Calculated properties

crystal  symmetry  theory  density [g/cm³]  energy above competing phases [meV/atom]
strontium manganite  No. 166  r2SCAN+U  5.33  16